amorphous InGaZnO_x (In/Ga/Zn molar ratio 3/1/2), Ga atom (bonded to 5 O; to 4 O without the defect; 3.25 Å from the defect) at an O vacancy with one H 4.0 Å away (charge -1; as H on metal; the missing O was bonded to 2 In and 2 Zn; the metals nearest to the vacant site are In at 1.3 Å, In at 1.7 Å, In at 2.8 Å, Zn at 3.8 Å and Ga at 3.8 Å) by r2SCAN (remark: such values missed their lab check; a learned potential made the glass; metals trap two of the electrons, and in HSE06 such forms are almost never as stable as charge +1) → nuclear quadrupole coupling constant C_Q of ⁷¹Ga -15.5 MHz, electric field gradient asymmetry parameter 0.24
amorphous In-Ga-Zn oxide (In:Ga:Zn = 2:3:1), In atom (bonded to 6 O; 2.77 Å from the defect) at an O vacancy with one H 4.2 Å away (charge -1; as H on metal; the missing O was bonded to 2 In and 2 Ga; the metals nearest to the vacant site are In at 1.6 Å, Zn at 1.8 Å, Ga at 1.9 Å, Ga at 3.1 Å and Ga at 3.6 Å) by r2SCAN (remark: not checked against measurements; a learned potential made the glass; it may ionize in a larger cell; metals trap two of the electrons, and in HSE06 such forms are almost never as stable as charge +1; without the cell's charged background, about 0.2 eV higher per unit of positive charge; with the core hole its sign may differ) → In 1s XPS binding energy shift (initial-state approximation) referenced to the mean of all In sites in the defect-free film 0.05 eV, initial-state chemical shift of the In 1s XPS binding energy from the same atom's defect-free value 0.16 eV
amorphous In-Zn oxide (In:Zn = 5:1), O atom (bonded to 2 In and 1 Zn; to 3 In and 1 Zn without the defect; 2.15 Å from the defect) at an O vacancy (charge +2; the missing O was bonded to 2 In and 1 Zn; nearest metals Zn at 2.1 Å, In at 2.5 Å, In at 2.5 Å, Zn at 2.6 Å and In at 3.4 Å) by LAK on r2SCAN geometries (remark: such values missed their lab check; a learned potential made the glass; the sign means little, as η is near 1) → oxygen-17 quadrupolar coupling C_Q -3.32 MHz
(0001) surface of β-Si₃N₄ bearing 6.0 NH₂ and 6.0 NH per square nanometer, band of the N-H stretch of hydrogen-bonded NH bonded to two Si (one mode per cell) at the reacting site after the step N-HfCl(NH2)2* + NH3 → N-Hf(NH2)3* + HCl (earlier: HfCl4 binds at N-H and loses Cl as HCl, then NH3 replaces the grafted group's Cl with NH2, releasing HCl (twice)), 1.5 nm² cell by PBEsol (remark: such values missed their lab check in r2SCAN+rVV10; the product may have lower forms) → harmonic vibrational frequency 2979 1/cm
rutile GeO2 in P42/mnm, Fe on Ge's site, net spin 3 μB at charge +1 and 2 μB at charge 0 by r2SCAN (remark: one charge would lose its carrier to a band) → configuration coordinate displacement ΔQ for the +1/0 transition 0.93 amu^½ Å, maximum ionic displacement between the +1 and 0 charge states 0.04 Å
one adsorbed Cr atom on an Re(0001) substrate by transition-state theory on PBEsol with r2SCAN+rVV10's prefactor (remark: the same calculation in r2SCAN+rVV10 missed its lab check on barriers; functionals disagree on its spin) → surface-diffusion hop rate per path, lowest-barrier direction, 25 °C 3.8e+09 s⁻¹, surface-diffusion hop rate per path, lowest-barrier direction, 100 °C 1.3e+10 s⁻¹, surface-diffusion hop rate per path, lowest-barrier direction, 250 °C 5.4e+10 s⁻¹
tungsten in #229, argon atoms randomly occupying tungsten lattice sites, 3.0 per 100 lattice sites by PBEsol → root-mean-square displacement of atoms from their ideal lattice positions 0.04 Å, maximum principal strain across cells, referenced to the volume-matched perfect crystal, with an uncertainty of up to 2 percentage points 0.1 %
c-silicon, complex formed by a lithium interstitial defect and platinum at a substitutional site, charge -1, spin 1, about Cs symmetry, nucleus: Si with 1 Pt at 2.35 Å, 3 Si at 2.35 to 2.40 Å and 1 Li at 2.69 Å, 2.35 Å from the atom with the most spin, mean of 2 alike by DD-PBE0 on HSE06 geometries (remark: the ground state is unsure; sensitive to the k-mesh; rough, as it's sensitive to the k-mesh; the isotropic part lacks core polarization) → isotropic part of the ²⁹Si hyperfine tensor -66.5 MHz, anisotropic part b of the silicon-29 hyperfine interaction (where A∥ = a + 2b) -9.30 MHz
indium(III) phosphide in #216, Mn_In substitutional defect in the In core of a 60° full dislocation, Burgers vector 1/2⟨110⟩, line along ⟨110⟩, glide plane (111), core structure: glide set, with a 5/7 ring and a single period, one defect per 16.7 Å of line by HSE06 on r2SCAN geometries (remark: not checked against measurements) → ground-state charge of the core-segregated defect with E_F at the middle of the band gap -1 e, equilibrium charge state q in the bulk for E_F = E_VBM + E_g/2 -1 e, charge transition level ε(0/-1) in the bulk, relative to the VBM 0.11 eV
otherwise clean AlN(101̄0) surface, reaction SiH4(g) + NH2* → NH(SiH3)* + H2(g) (exchange with a surface group; the two bonds swap partners) at a surface Al atom, a neighbouring N bears H, 1.23 nm² cell by r2SCAN+rVV10 (remark: other bonds change too) → zero-point energy correction to the activation energy from the adsorbed state -0.18 eV, ZPE correction to the apparent activation barrier, measured from the separated reactants -0.04 eV, zero-point vibrational energy (ZPVE) correction to the reaction energy between separated reactants and separated products -0.12 eV
amorphous In-Ga oxide (In:Ga = 1:5), interstitial H (charge -1) by r2SCAN (remark: not checked against measurements; a learned potential made the glass; without the cell's charged background, about 0.2 eV higher per unit of positive charge; with the core hole its sign may differ; some sites include a lasting rearrangement of the glass; most sites probably have a lower form) → average over 32 defect sites of the mean initial-state O 1s core-level binding-energy shift of O atoms within 4 Å of the defect, relative to the same atoms without the defect -0.11 eV, lowest of 32 per-site averages of the initial-state O 1s XPS binding energy shift for oxygen within 4 Å of the defect, with respect to the same atoms in its absence -0.26 eV, initial-state chemical shift of the O 1s binding energy (average for neighbouring O atoms up to 4 Å from the defect, relative to their own defect-free values, upper end of the range over 32 sites) 0.12 eV
a-In-Ga-O (cation ratio In:Ga = 1:2), O atom (bonded to 1 In and 2 Ga; 3.22 Å from the defect) at interstitial H (charge -1; as a hydroxyl; nearest metals Ga at 2.4 Å, Ga at 2.5 Å, Ga at 2.7 Å, Ga at 2.8 Å and In at 3.2 Å) by r2SCAN (remark: such values missed their lab check; a learned potential made the glass; it may ionize in a larger cell; metals trap two of the electrons, and in HSE06 such forms are almost never as stable as charge +1) → oxygen-17 quadrupolar coupling C_Q 5.30 MHz, electric field gradient asymmetry parameter 0.35